According to PBEsol ΔSCF on r2SCAN+rVV10 geometries, a surface W atom (bonded to H and 10 W, and to Br of the adsorbate; 0.1 Å above the adsorbate-free surface's top heavy atom) beside reacted HBr (split into Br (on W) and H (on W)) on bare W(110) surface (adsorption density 0.88 nm⁻²) (remark: its lab check passed, but had no case like this; other products may be lower) has a W 4f7/2 core-electron binding energy (CEBE) from E_F on a scale anchored to one measured line of 31.37 eV and a W 4f7/2 CLS relative to the substrate component of -0.02 eV.